Simulation summary

According to full matrix elements in PBEsol, on HSE06's bands, Al3AsP2 (I-4m2) (carriers: electrons) has a full-matrix-element electron mobility of 620 cm2/V·s.